Calculations on tetragonal LaBiV₂O₈ (I4̄m2) with r2SCAN meta-GGA yield a powder d of 0.12 pm/V, a largest d with pump and harmonic polarised alike of 0.17 pm/V and a Miller ratio of 0.003 pm/V.

With r2SCAN+rVV10, we obtain for the 197Au Mössbauer spectrum of Rb3AuHCl (P21/m) a quadrupole splitting (Au) of 0.10 mm/s, a field gradient Vzz (Au) of 0.95 ×10²¹ V/m² and a field gradient's asymmetry (Au) of 0.39.

With r2SCAN meta-GGA, we obtain for amorphous Al2O3 on InP (remark: a learned potential made the glass; this method failed its lab check) an insulator density of 3.015 g/cm³ and an insulator's optical permittivity of 2.713.

Calculations on Cs6TlTe4 (P63mc) with r2SCAN+rVV10 yield an electrons per atom (filled shells, Cs 5p) of 6.0, a band centre from the valence band top (filled shells, Cs 5p) of -9.48 eV, an electrons per atom (filled shells, Tl 6s) of 1.7, a band centre from the valence band top (filled shells, Tl 6s) of -5.47 eV, an electrons per atom (filled shells, Tl 6p) of 1.5 and an electrons per atom (filled shells, Te 5s) of 1.8.

Calculations on a cubic C(110)/orthorhombic MoO₃(100) heterostructure with r2SCAN+rVV10 with HSE06 band edges yield a valence offset (film less substrate) of 1.46 eV and a conduction offset (film less substrate) of 3.56 eV.

Calculations on chalcopyrite ZnSnAs₂ (I4̄2d) with MS2 yield a formation energy of -0.17 eV/atom. In experiments on it, the formation enthalpy is -58.6 kJ/mol, or -0.152 eV/atom.

With r2SCAN meta-GGA, we obtain for Y2FeIr4B4 (Fmmm) a field gradient's asymmetry (Fe) of 0.11.

Calculations on monoclinic Ca₈IrBi₂ (C2/m) with r2SCAN meta-GGA yield a mean Bader basin volume (Ca) of 19.8 Å³, a mean Bader basin volume (Ir) of 71.9 Å³ and a mean Bader basin volume (Bi) of 61.6 Å³.

Calculations on monoclinic Ag₂U₃S₈ (C2/m) with r2SCAN+rVV10 yield a mean Bader basin volume (Ag) of 20.2 Å³, a mean Bader basin volume (U) of 18.8 Å³ and a mean Bader basin volume (S) of 27.7 Å³.

With r2SCAN with spin–orbit coupling, we obtain for trigonal Li₃GdP₂ (P3̄m1) an orbital moments (spins along c, Gd) of 0.014 μB and an orbital moments (spins along a, Gd) of 0.013 μB.

Calculations on orthorhombic PN₂H (P2₁2₁2₁) with r2SCAN meta-GGA yield an electron polaron mass of 1.6 m_e.

With r2SCAN+rVV10 with HSE06 band edges, we obtain for a Mn_Cd center in tetragonal ordered Hg₀.₂₅Cd₀.₇₅Te (P4̄m2) (2f site at (0.5, 0.5, 0.25), at the chemical potential limit giving the lowest defect formation energy) a formation energy with Fermi level at valence band top (charge +2) of 0.63 eV and a formation energy with Fermi level at valence band top (charge 0) of 0.04 eV.